DFT results

r²SCAN gives orthorhombic ordered Cd₀.₂₅Hg₀.₇₅As₂ in C222 a mixing enthalpy with respect to I4122 CdAs₂ and I4122 HgAs₂ of 4.155 meV/atom.